Simulation summary

At the r²SCAN+rVV10 with HSE06 band edges level, HfS2 on MoS2 (remark: this method failed a lab check: barrier for holes) shows a valence band offset of MoS2 with respect to HfS2 of 0.630 eV.
At the r²SCAN+rVV10 level, I4/mmm Ca4P2O(110) on I4mm BaSrTi2O6(110) [perovskite (100)] shows a work of separation W_sep of 1.49 J m⁻², a shortest nearest-neighbour distance across the interface of 1.86 Å and an interface dipole potential step ΔV of -1.88 eV.
At the r2SCAN level, PdSn4 on ZnO(10-10) shows an interfacial energy of 0.06 J m⁻².
At the r2SCAN level, MoNi3 on O-terminated diamond(001) shows an interfacial energy of -0.23 J m⁻².
According to r²SCAN with HSE06 band edges, Zr2Si on top of Si (110), with Pt segregated at the interface (remark: this method failed its lab check) has a Schottky barrier height for electrons of 0.45 eV and a Schottky barrier height for holes of 0.67 eV.
At the r²SCAN+rVV10 with HSE06 band edges level, XeF4 (100) covered by Ag2MoO4 (111) shows a valence band offset of Ag2MoO4 with respect to XeF4 of 2.34 eV and a conduction band offset of Ag2MoO4 with respect to XeF4 of 1.19 eV.
According to r²SCAN+rVV10, the CrSi2 (10-10)/PtAs2 (110) interface has a shortest nearest-neighbour distance across the interface of 2.38 Å.
According to r²SCAN+rVV10 with HSE06 band edges, monolayer BiOBr stacked on monolayer MoSi2N4 (remark: this method failed a lab check: barrier for holes) has a valence band offset of MoSi2N4 with respect to BiOBr of 1.998 eV.